Computed values

1. SiCl<sub>3</sub> [R-3]: HSE06+D3 (remark: without LO-TO splitting) highest zone-center phonon 621 cm-1